DFT results

[r2SCAN+rVV10] Pd3Hg (Pm-3m): volume = 16.0 Å^3/atom
[DFT-LDA] LiBiHfTiO6 (F-43m), at 3 GPa: calculated Eg (direct) = 1.333 eV
[PET-OMAD-S (machine-learned potential)] Pb2GeSe3 (P-3m1, No. 164) (remark: without LO-TO splitting): highest-frequency Γ mode without LO–TO splitting = 155 cm^-1
[r²SCAN] CdMg3S3Te (P3m1, No. 156): calculated Eg (direct) = 1.479 eV